Experimentally, unstrained SiC (phase not stated) has an electron mass of 0.6 m_e. We ran PBEsol on 21H-silicon carbide (+1% (0001) biaxial strain) and found that its electron effective mass m* is 0.47 m_e.

We ran vdW-DF2 on beta-TeO2 (space group Pbca) (at 4 GPa) and found that its electron effective mass m* is 0.60 m_e.

When C16H11BrO (space group P2_1/c, no. 14) (P = 3 GPa) is calculated with rVV10 (remark: doubtful: the cell isn't fully relaxed), the electron effective mass m* is 4.37 m_e.

When PbGe3Se2Te2 (space group Fmm2, no. 42) (using the Sn3PbSe2Te2 cell parameters) is calculated with PBEsol, the electron effective mass m* is 0.17 m_e.

When lithium strontium bismuth antimonide (Li4Sr4Bi3Sb) (space group I4mm, no. 107) is calculated with r²SCAN (remark: doubtful), the electron effective mass m* is 0.53 m_e.

When C7H3F2As (space group P2_1/m, no. 11) (P = 4 GPa) is calculated with rVV10 (remark: doubtful: the cell isn't fully relaxed), the electron effective mass m* is 1.79 m_e.

When Zn4SbP3Br4 (space group Cm, no. 8) is calculated with rev-vdW-DF2, the electron effective mass m* is 0.24 m_e.

We ran r²SCAN on strontium orthovanadate (space group R-3m, no. 166) (+1.5% strain along the [1-100] axis, no transverse cell relaxation) (remark: doubtful) and found that its electron effective mass m* is 2.21 m_e.

When magnesium scandium tin oxide (MgSc2SnO6) (space group R3, no. 146) is calculated with PBEsol, the electron effective mass m* is 0.54 m_e.

We ran r²SCAN on TiRuAl2 (space group F-43m) (+2.25% biaxial strain in the (111) plane) and found that its electron effective mass m* is 0.38 m_e.

When potassium palladium selenide (K2PdSe2) (space group Cmc2_1, no. 36) is calculated with r²SCAN, the electron effective mass m* is 0.66 m_e.

We ran rVV10 on C7H3ClN2O2 (space group P-1) (+2.25% biaxial strain in the (001) plane) (remark: doubtful) and found that its electron effective mass m* is 6.94 m_e.

We ran HSE06 on lead zinc sulfide (PbZnS2) (space group I-42d, no. 122) and found that its electron effective mass m* is 0.51 m_e.

In the lab, SiO2 (amorphous) shows an electron mass of 0.5 m_e (film, tunnelling effective mass, thermally grown thin oxide, Fowler-Nordheim tunnelling). When beta-tridymite SiO2 (space group P63/mmc) (+1.5% shear strain between [11-20] and [0001]) is calculated with r²SCAN, the electron effective mass m* is 0.60 m_e.

When MgCd4Se2Te3 (space group R3m) is calculated with r²SCAN, the electron effective mass m* is 0.12 m_e.

When Be3SnS3Se (space group Pmm2, no. 25) is calculated with WC (remark: doubtful: the gap is so narrow that the bands may be inverted), the electron effective mass m* is 0.62 m_e.

We ran HSE06 on tristrontium tungstate (space group C2/m, no. 12) (-1% (010) biaxial strain) and found that its electron effective mass m* is 0.92 m_e.

When C7H8O2Te (space group P-1) is calculated with rev-vdW-DF2, the electron effective mass m* is 2.24 m_e.

When Mg4Pb4Te3SSe4 (space group P1) is calculated with GLLB-SC, the electron effective mass m* is 0.31 m_e.

We ran PBEsol on ZrO2 (space group Pca21) (+1.5% biaxial strain in the (010) plane) and found that its electron effective mass m* is 1.23 m_e.

When β-TaNO (P = 15 GPa) is calculated with PBEsol, the electron effective mass m* is 0.68 m_e.

We ran LDA on GeClBr (space group C2/m, no. 12) (P = 2 GPa) and found that its electron effective mass m* is 0.40 m_e.

When strontium zirconium titanium oxide (SrZrTi2O7) (space group C2, no. 5) (using the CaZrTi2O7 cell parameters) is calculated with r2SCAN-L (remark: doubtful), the electron effective mass m* is 2.48 m_e.

We ran LDA on calcium thioaluminate (space group I422, no. 97) and found that its electron effective mass m* is 0.48 m_e.

When Ca2TiSnO6 (space group Fm-3m) is calculated with r²SCAN (remark: doubtful), the electron effective mass m* is 2.30 m_e.

We ran PBEsol on gold rhodium oxide (AuRhO2) (space group R-3m, no. 166) and found that its electron effective mass m* is 0.52 m_e.

We ran r2SCAN+rVV10 on lithium barium orthosilicate (space group I-42m, no. 121) (-1% (100) biaxial strain) and found that its electron effective mass m* is 0.53 m_e.

When MnGeO2 (space group Cmc2_1, no. 36) ((010) in-plane biaxial strain of +2%, no out-of-plane cell relaxation) is calculated with rev-vdW-DF2, the electron effective mass m* is 0.39 m_e.

When InBiOS2 (space group P4/nmm, no. 129) is calculated with LDA, the electron effective mass m* is 0.30 m_e.

When C18H4F4N4S4 (space group P-1) (at 1.5 GPa) is calculated with rVV10 (remark: doubtful), the electron effective mass m* is 1.60 m_e.

We ran mBJ on Li2O (space group Pnma) (+1.5% uniaxial strain along [001]) (remark: doubtful: the differences between the cells may be largely numerical noise or rounding) and found that its electron effective mass m* is 0.79 m_e.

We ran rVV10 on RnF3 (space group P2_1/c, no. 14) (using the XeF3 cell parameters) and found that its electron effective mass m* is 1.28 m_e.